Calculated properties

[ωB97X-D3(BJ)] gas-phase protolysis Mo(CH2CHCH2)Cp(CO)2 + N2H4 → Mo(NH2NH)Cp(CO)2 + CH3CHCH2: S(TS) − S(separated reactants) at 298 K and 1 bar on the singlet spin surface = -163.5 J/(mol K), zero-point vibrational energy contribution to the enthalpy of activation from separated reactants along the singlet path = -9.9 kJ/mol
[ωB97X-D3(BJ)] formation of Ta(SiH2CH3)(CH3)2Cl2 from Ta(CH3)3Cl2 and SiH2 via gas-phase insertion: S(TS) − S(separated reactants) at 298 K and 1 bar on the singlet spin surface = -150.7 J/(mol K), zero-point vibrational energy contribution to the enthalpy of activation from separated reactants along the singlet path = 9.4 kJ/mol
[ωB97X-D3(BJ)] gas-phase reaction MoO2Br2 + Si(OCH3)(OSiH3)3 → MoO2(OSi(OSiH3)3)Br + CH3Br, second reactant: a molecular model of a methoxy group; surface modeled: silica: S(TS) − S(separated reactants) at 298 K and 1 bar on the singlet spin surface = -229.1 J/(mol K), zero-point vibrational energy contribution to the enthalpy of activation from separated reactants along the singlet path = -0.7 kJ/mol
[ωB97X-D3(BJ)] gas-phase protolysis CoCp(CO)2 + HCl → CoCl(CO)2 + CpH: S(TS) − S(separated reactants) at 298 K and 1 bar on the singlet spin surface = -148.7 J/(mol K), zero-point vibrational energy contribution to the enthalpy of activation from separated reactants along the singlet path = -1.2 kJ/mol
[ωB97X-D3(BJ)] the gas-phase ligand exchange WOCl4 + SiH3N(CH3)2 → WO(N(CH3)2)Cl3 + SiH3Cl: S(TS) − S(separated reactants) at 298 K and 1 bar on the singlet spin surface = -209.9 J/(mol K), zero-point vibrational energy contribution to the enthalpy of activation from separated reactants along the singlet path = 10.8 kJ/mol
[ωB97X-D3(BJ)] gas-phase reaction Si(CH3)3(OCH3) + Si(OOH)(OSiH3)3 → Si(CH3)3(OOSi(OSiH3)3) + CH3OH, second reactant: a molecular model of a hydroperoxide; surface modeled: silica: S(TS) − S(separated reactants) at 298 K and 1 bar on the singlet spin surface = -230.7 J/(mol K), zero-point vibrational energy contribution to the enthalpy of activation from separated reactants along the singlet path = 6.0 kJ/mol
[ωB97X-D3(BJ)] gas-phase reaction SiH2Cl2 + HCOOH → SiHCl2OCHO + H2: S(TS) − S(separated reactants) at 298 K and 1 bar on the singlet spin surface = -167.1 J/(mol K), zero-point vibrational energy contribution to the enthalpy of activation from separated reactants along the singlet path = -2.4 kJ/mol
[ωB97X-D3(BJ)] gas-phase reaction H2O + Si(CH3)(OSiH3)3 → CH4 + Si(OH)(OSiH3)3, second reactant: a molecular model of a methyl; surface modeled: a low-k organosilicate: S(TS) − S(separated reactants) at 298 K and 1 bar on the singlet spin surface = -173.5 J/(mol K), zero-point vibrational energy contribution to the enthalpy of activation from separated reactants along the singlet path = 1.4 kJ/mol
[ωB97X-D3(BJ)] gas-phase reaction Ti(N(CH3)2)4 + Si(OH)(NH2)3 → Ti(OSi(NH2)3)(N(CH3)2)3 + HN(CH3)2, second reactant: a molecular model of a silanol on nitride; surface modeled: silicon nitride: S(TS) − S(separated reactants) at 298 K and 1 bar on the singlet spin surface = -217.1 J/(mol K), zero-point vibrational energy contribution to the enthalpy of activation from separated reactants along the singlet path = 2.0 kJ/mol
[ωB97X-D3(BJ)] gas-phase reaction MoO2Br2 + SiCl(OSiH3)3 → MoO(OSi(OSiH3)3)Br2Cl, second reactant: a molecular model of a chloride; surface modeled: silica (remark: another of the model's groups binds in the highest saddle, which may lie too low): S(TS) − S(separated reactants) at 298 K and 1 bar on the singlet spin surface = -247.3 J/(mol K), zero-point vibrational energy contribution to the enthalpy of activation from separated reactants along the singlet path = 6.4 kJ/mol
[ωB97X-D3(BJ)] the gas-phase oxidative addition Rh(C2H4)2(acac) + HCl → RhH(C2H4)2(acac)Cl, acac: acetylacetonate: S(TS) − S(separated reactants) at 298 K and 1 bar on the singlet spin surface = -138.5 J/(mol K), zero-point vibrational energy contribution to the enthalpy of activation from separated reactants along the singlet path = 3.1 kJ/mol
[ωB97X-D3(BJ)] gas-phase protolysis Si(CH3)3(N(CH3)2) + N2H4 → Si(CH3)2(N(CH3)2)(NHNH2) + CH4: S(TS) − S(separated reactants) at 298 K and 1 bar on the singlet spin surface = -185.8 J/(mol K), zero-point vibrational energy contribution to the enthalpy of activation from separated reactants along the singlet path = -2.7 kJ/mol
[ωB97X-D3(BJ)] gas-phase oxygen transfer MoCp2 + N2O → MoOCp2 + N2: entropy of activation at 298 K and 1 bar relative to the separated reactants on the triplet path = -152.5 J/(mol K), zero-point energy contribution to the activation enthalpy relative to the separated reactants on the triplet pathway = -1.2 kJ/mol
[ωB97X-D3(BJ) (ωB97X-V for some structures)] the gas-phase oxidative addition Ru(PhEt) + HI → RuH(PhEt)I, PhEt: ethylbenzene: entropy of activation at 298 K and 1 bar relative to the separated reactants on the triplet path = -116.4 J/(mol K), zero-point energy contribution to the activation enthalpy relative to the separated reactants on the triplet pathway = 2.1 kJ/mol
[ωB97X-D3(BJ)] gas-phase reaction Mo(CO)5 + Si(OH)(CH3)(OSiH3)2 → MoH(OSi(CH3)(OSiH3)2)(CO)5, second reactant: a molecular model of a silanol beside a methyl; surface modeled: a low-k organosilicate: S(TS) − S(separated reactants) at 298 K and 1 bar on the singlet spin surface = -195.2 J/(mol K), zero-point vibrational energy contribution to the enthalpy of activation from separated reactants along the singlet path = -9.0 kJ/mol
[ωB97X-D3(BJ)] the gas-phase abstraction Si(OCH3)4 + H → Si(OCH2)(OCH3)3 + H2: entropy of the doublet transition state relative to the separated reactants at 298 K and 1 bar = -90.9 J/(mol K), ZPE contribution to ΔH‡ relative to the separated reactants on the doublet surface = -6.0 kJ/mol
[ωB97X-D3(BJ)] gas-phase reaction MoOF4 + Si(OCH3)(OSiH3)3 → MoO(CH3O)F3 + SiF(OSiH3)3, second reactant: a molecular model of a methoxy group; surface modeled: silica: S(TS) − S(separated reactants) at 298 K and 1 bar on the singlet spin surface = -230.6 J/(mol K), zero-point vibrational energy contribution to the enthalpy of activation from separated reactants along the singlet path = 7.3 kJ/mol
[ωB97X-D3(BJ)] gas-phase reaction Si(CH3)2(N(CH3)2)2 + cyclo[NHSiH2NHSiH2] → Si(CH3)2(N(CH3)2)(NHSiH2NHSiH2N(CH3)2), second reactant: a molecular model of a silazane ring of two Si; surface modeled: silicon nitride (remark: a structure keeps a stray imaginary mode): S(TS) − S(separated reactants) at 298 K and 1 bar on the singlet spin surface = -223.6 J/(mol K), zero-point vibrational energy contribution to the enthalpy of activation from separated reactants along the singlet path = 14.9 kJ/mol
[ωB97X-D3(BJ)] gas-phase addition pathway from MoO2I2 + HCl to MoO(OH)ClI2: S(TS) − S(separated reactants) at 298 K and 1 bar on the singlet spin surface = -146.3 J/(mol K), zero-point vibrational energy contribution to the enthalpy of activation from separated reactants along the singlet path = 0.1 kJ/mol
[ωB97X-D3(BJ)] gas-phase oxidative addition Ir(acac)(cod) + HI → IrH(acac)(cod)I, acac: acetylacetonate, cod: 1,5-cyclooctadiene: S(TS) − S(separated reactants) at 298 K and 1 bar on the singlet spin surface = -162.4 J/(mol K), zero-point vibrational energy contribution to the enthalpy of activation from separated reactants along the singlet path = 7.4 kJ/mol
[ωB97X-D3(BJ)] gas-phase reaction CH3C(O)OH + SiCl(OSiH3)3 → HCl + Si(OSiH3)3(OC(O)(CH3)), second reactant: a molecular model of a chloride; surface modeled: silica: S(TS) − S(separated reactants) at 298 K and 1 bar on the singlet spin surface = -223.2 J/(mol K), zero-point vibrational energy contribution to the enthalpy of activation from separated reactants along the singlet path = 6.1 kJ/mol
[ωB97X-D3(BJ)] gas-phase abstraction Ir(EtCp)(cod) + OH → Ir(cyclo[C(CH2CH2)CHCHCHCH])(cod) + H2O, cod: 1,5-cyclooctadiene: entropy of the doublet transition state relative to the separated reactants at 298 K and 1 bar = -152.3 J/(mol K), ZPE contribution to ΔH‡ relative to the separated reactants on the doublet surface = -5.1 kJ/mol
[ωB97X-D3(BJ)] gas-phase reaction TaCl5 + HI → TaCl4I + HCl: S(TS) − S(separated reactants) at 298 K and 1 bar on the singlet spin surface = -142.6 J/(mol K), zero-point vibrational energy contribution to the enthalpy of activation from separated reactants along the singlet path = -2.6 kJ/mol
[ωB97X-D3(BJ)] gas-phase reaction SiF4 + N2H4 → SiF3NHNH2 + HF: S(TS) − S(separated reactants) at 298 K and 1 bar on the singlet spin surface = -147.9 J/(mol K), zero-point vibrational energy contribution to the enthalpy of activation from separated reactants along the singlet path = -4.4 kJ/mol